Computed values

When a substitutional hydrogen impurity at the nitrogen site in alpha-Si3N4 (on the 2a site with 3 Si neighbours at a mean 1.73 Å) is calculated with DD-RSH-CAM (remark: a further charge may be stable), the highest stable charge is 2 e.

We ran HSE06 on r²SCAN geometries on an In atom (neighbours O at 2.12, 2.12, 2.15, 2.16 and 2.23 Å; nearest metal Zn at 3.19 Å; 3.91 Å from the defect) at an O vacancy holding one H (charge 0; as H on metal; the missing O was bonded to 1 In and 2 Zn; nearest metals Zn at 1.8 Å, In at 1.9 Å, Zn at 2.1 Å, Zn at 2.5 Å and Zn at 3.2 Å) in a-InGaZnO4 (low density, 5.24 g/cc) (remark: a learned potential made the glass; this form is never the stable one in HSE06) and found that its net s spin on the atom (in its PAW sphere) is 0.002 electrons, its net p spin on the atom (in its PAW sphere) is 0.001 electrons and its net d spin on the atom (in its PAW sphere) is 0.000 electrons.

We ran PBEsol (partly with r²SCAN force constants) + T-matrix and Boltzmann transport on In on Zr's site in monoclinic ZrO2 (space group P21/c) (charge -1, no free-carrier scattering, 1e20 defects/cm³, averaged over directions) (remark: the same calculation in r2SCAN missed its lab check on dopants that give free carriers; the defect's scattering is probably a little low; the host's anharmonic force constants fit less well than usual) and found that its reduction of the lattice thermal conductivity at 300 K is 6.4 % and its added thermal resistivity at 300 K is 6.4 m K/kW.

When InGaZnO4 (space group R3m) with 6.25% Ta substitution on the Ga sublattice (7.7×10²⁰ cm⁻³) (crystal with Ga and Zn in separate layers, periodic array of neutral dopants, at the undoped r2SCAN lattice, no spin-orbit coupling) is calculated with LAK on r²SCAN geometries (remark: not checked against measurements), the mean energy of the lowest Ta d level in the conduction band (above the valence band edge) is 4.03 eV, the bottom of the lowest Ta d level in the conduction band (above the valence band edge) is 3.99 eV, the top of the lowest Ta d level in the conduction band (above the valence band edge) is 4.16 eV, the filling of the lowest Ta d level in the conduction band is 0.0 % and the share on Ta of the lowest Ta d level in the conduction band is 67 %.

When a C atom (in C6H15O3Ti; bonded to H, O and 2 C; one of 2 alike) of the adsorbed product of the step O-Ti(OiPr)3* + H2O → O-Ti(OH)(OiPr)2* + iPrOH (earlier: Ti(OiPr)4 binds at O-H and loses OiPr as iPrOH) on OH-terminated anatase TiO2(001) (4.7 terminal OH nm⁻²) (coverage 0.78 per nm²) is calculated with r²SCAN ΔSCF on r²SCAN+rVV10 geometries (remark: not checked against measurements; the real surface's full reconstruction is left out; the product may have lower forms), the core-level C 1s binding-energy shift (relative to C bonded to H, O and 2 C in gaseous Ti(OiPr)4) is -0.35 eV, the initial-state part of the C 1s shift (relative to C bonded to H, O and 2 C in gaseous Ti(OiPr)4) is 0.72 eV and the final-state (screening) part of the C 1s shift (relative to C bonded to H, O and 2 C in gaseous Ti(OiPr)4) is -1.07 eV.

We ran HISS on a regular Si-O bond near the interface of amorphous SiO2 on amorphous InGaZnO4 (0.1 Å into the amorphous InGaZnO4 from interface 2, total charge 0, reaction: Si-O + H2O → Si-OH + H-O) (remark: one path at one site in one model; not checked against measurements) and found that its forward barrier is 1.61 eV.

When the reaction SiCl3CH3* → CH3* + SiCl3* on Si-terminated CoSi2(111) is calculated with RPBE//rev-vdW-DF2 (remark: a structure isn't fully relaxed; the reactant is unbound in this method, so this means little), the activation barrier from the adsorbed reactant is 1.95 eV.

We ran LAK on r²SCAN geometries on a Ga atom (bonded to 4 O; 2.31 Å from the defect) at interstitial H (charge -1; as H on metal; nearest metals Ga at 1.5 Å, Ga at 2.3 Å, Zn at 2.5 Å, Zn at 3.0 Å and Ga at 3.1 Å) in In-Ga-Zn oxide (amorphous, 1:1:4 metal atomic ratio) (remark: such values missed their lab check; a learned potential made the glass; usually not the lowest form at this charge) and found that its quadrupole coupling C_Q of ⁷¹Ga is -10.0 MHz.

When an In atom (neighbours O at 2.11, 2.12, 2.15, 2.20 and 2.58 Å; nearest metal Ga at 2.93 Å; 2.09 Å from the defect) at an O vacancy holding one H (charge 0; as H on metal; the missing O was bonded to 1 In and 2 Ga; nearest metals Ga at 1.9 Å, In at 2.1 Å, Ga at 2.1 Å, Ga at 3.1 Å and Ga at 3.6 Å) in a-In-Ga-O (cation ratio In:Ga = 1:5) is calculated with r²SCAN (remark: a learned potential made the glass; this form is never the stable one in HSE06), the net s spin on the atom (in its PAW sphere) is 0.053 electrons, the net p spin on the atom (in its PAW sphere) is 0.040 electrons and the net d spin on the atom (in its PAW sphere) is 0.010 electrons.

When the breakup of free HfF2(OH)⁺ into the OH⁺ fragment ion and its neutral partner HfF2 is calculated with ωB97M-V//ωB97X-D3(BJ) (remark: not checked against measurements; the spin-orbit correction may lower a closed shell slightly too much), the dissociation energy at 0 K is 11.00 eV.

We ran PBEsol on HSE06 geometries on a substitutional iron impurity at the hafnium site in ordered Hf0.5Zr0.5O2 (space group Pc, monoclinic) (polar orthorhombic phase, Hf and Zr in alternate (001) planes, charge 0, spin 3, about C1 symmetry, nucleus: O with 2 Zr at 2.02 to 2.15 Å and 1 Fe at 2.03 Å, 2.03 Å from the atom with the most spin) (remark: a lower, rearranged state exists; not a gapped ground state in this method; the sign means little, as η is near 1) and found that its quadrupole coupling eQVzz/h of ¹⁷O is -1.95 MHz.

We ran PBEsol on r²SCAN+rVV10 geometries on an unsupported (100) nanosheet comprising 8 cationic layers of c-HfO2 (Fm-3m) (bare, held to its symmetry) (remark: not checked against measurements) and found that its energy of the crystal that it was cut from relative to the bulk monoclinic (P21/c) phase is 203.4 meV per cation.

We ran LAK on Mg5Ga2 (space group Ibam, orthorhombic) (r2SCAN structure, axes c < a < b) and found that its mean Fermi velocity is 8.65 ×10⁵ m/s.

When perovskite-phase CaZrO3 ((111) film at -2% biaxial strain, space group P21/c, pseudocubic axes a ≤ b ≤ c) is calculated with GGA-PBEsol (remark: not checked against measurements), the lattice constant a is 3.935 Å, the lattice constant b is 3.984 Å, the lattice constant c is 3.984 Å, the volume per formula unit is 62.39 Å³, the mean bond angle at the anions that join octahedra is 144.3 degrees and the largest deviation of a cell angle from 90° is 2.1 degrees.

We ran r²SCAN on r²SCAN+rVV10 geometries on an F atom (bonded to C, and to Ru of the surface) of intact adsorbed CH3F on pristine Ru(0001) (coverage 0.99 per nm²) and found that its Bader charge of F (ground state) is -0.68 e, its Bader charge of F (with the core hole, counting its charge) is -0.02 e and its adsorbate's gain of Bader electrons with the core hole (which overstates the charge transfer) is 0.35.

When an O vacancy near the interface of amorphous HfO2 on amorphous InGaZn4O7 (5.5 Å into the amorphous InGaZn4O7 from interface 1, at a site bonded to 1 In + 3 Zn) is calculated with HSE06 (remark: one site in one model), the net spin moment (charge state +1) is 1 μB, the shortest distance across the vacancy, Zn-In (charge state +1) is 3.37 Å and the largest Hirshfeld spin of one atom, on In (charge state +1) is 0.28 μB.

When a cluster of 5 Ti atoms on α-cristobalite SiO2(101) with 4.9 surface F per nm² (lowest form found, unreacted with the surface) is calculated with r²SCAN+rVV10 (remark: this method missed its lab check; rests on an intact structure that is metastable against reacting with the surface), the binding energy per atom against isolated adatoms (positive if bound) is 2.42 eV, the energy per atom relative to the bulk metal is 2.20 eV, the binding energy per atom against free atoms (positive if bound) is 2.67 eV and the energy to split into adsorbed clusters of 3 and 2 atoms is 3.09 eV.

When the reaction 21/4 RhSi(s) + RhF6(g) → 5/4 Rh5Si3(s) + 3/2 SiF4(g) is calculated with r²SCAN+rVV10//rev-vdW-DF2 (remark: this method missed its lab check, putting depositions too far uphill), the electronic reaction energy is -14.21 eV, the reaction free energy with each gas at 1 bar (200 °C) is -14.65 eV, the reaction free energy with each gas at 1 bar (300 °C) is -14.74 eV and the reaction free energy with each gas at 1 bar (400 °C) is -14.84 eV.

When a Ga atom (neighbours O at 1.85, 1.95, 1.97 and 2.01 Å; nearest metal Ga at 2.88 Å; 1.67 Å from the defect) with the most spin in its sphere at an O vacancy (charge +1; the missing O was bonded to 3 Ga; nearest metals Ga at 1.7 Å, Ga at 1.9 Å, Ga at 2.5 Å, Ga at 3.0 Å and Ga at 3.5 Å) in non-crystalline Ga2O3 is calculated with HSE06 on r²SCAN geometries (remark: not checked against measurements; a learned potential made the glass; this method's Ga and In couplings were 30 to 70% too small in two measured radicals; the isotropic part lacks core polarization; this form is never the stable one in HSE06), the isotropic ⁶⁹Ga hyperfine coupling is 1384 MHz, the principal ⁶⁹Ga hyperfine value (smallest in size) is 1328 MHz, the principal ⁶⁹Ga hyperfine value (middle in size) is 1329 MHz and the principal ⁶⁹Ga hyperfine value (largest in size) is 1494 MHz.

We ran ωB97M-V/SMD//B3LYP-D4 on F⁻ attack on SiH2(OSiH3)–OSiH3 (molecular model of hydrogen silsesquioxane) in water with cleavage of the Si–O bond (3 further explicit waters, etchant at 1 mol/L, associative path) (remark: this method missed its lab check) and found that its Gibbs energy of the reactant complex relative to the separated reactants (25 °C) is 45.2 kJ/mol, its Gibbs energy of the intermediate relative to the separated reactants (adduct, 25 °C) is 21.5 kJ/mol and its Gibbs energy of the product complex relative to the separated reactants (25 °C) is 35.3 kJ/mol.

We ran DD-PBE0 on HSE06 geometries on a missing zinc atom adjacent to a substitutional tin impurity at the zinc site in wurtzite ZnO (space group P6_3mc, hexagonal) (charge +1, spin 1/2, about C1 symmetry, nucleus: Zn with 4 O at 1.97 to 1.98 Å, 3.55 Å from the atom with the most spin) and found that its quadrupole coupling eQVzz/h of ⁶⁷Zn is -1.80 MHz and its net spin on the atom (in its Voronoi cell) is -0.001 electrons.

We ran scalar-relativistic r²SCAN on an isolated pair of neutral Cs and Ir atoms (lowest electronic state found, classical scattering by the repulsive part of the potential, Cs striking Ir at rest, by laboratory energy) (remark: not checked against measurements) and found that its nuclear stopping cross section (at 169 eV) is 462 eV Å², its nuclear stopping cross section (at 507 eV) is 936 eV Å², its nuclear stopping cross section (at 1691 eV) is 1840 eV Å² and its nuclear stopping cross section (at 5074 eV) is 3090 eV Å².

We ran transition-state theory on r²SCAN+rVV10 on the reaction CoCp2 → C10H9Co* + H* (by C-H scission; CoCp2 = bis(cyclopentadienyl)cobalt) at a full inhibitor layer of (dimethylamino)trimethylsilane (bound by SiMe3(NMe2) → SiC5H14N* + ½ H2; 2.0 per nm²), less one molecule per cell, on bare Co(0001) surface (1.47 nm² cell, gas at 10 Pa) (remark: not checked against measurements; assumes that the H is carried off; its electronic state is in doubt; with estimated vibrations) and found that its log10 of the net rate per site in s⁻¹, ignoring competing reactions (150 °C) is 4.3, its log10 of the net rate per site in s⁻¹, ignoring competing reactions (250 °C) is 4.2 and its log10 of the net rate per site in s⁻¹, ignoring competing reactions (350 °C) is 4.1.

We ran HSE06 on interstitial magnesium in HfSiO4 (space group I4_1/amd, tetragonal) (remark: a lower state may be missing; the carriers may be the host's own; a further charge may be stable; this method missed its lab check) and found that its highest stable charge is 2 e and its lowest stable charge is 0.00 e.